First-principles data

SbSeCl (space group Cm) / SG4 (remark: doubtful: it includes the strain energy of another functional's geometry) / energy relative to the ordered P21/m structure -0.485 meV atom⁻¹
SrRhCuGe2 (space group I-4m2) / PBEsol / formation energy -0.53 eV per atom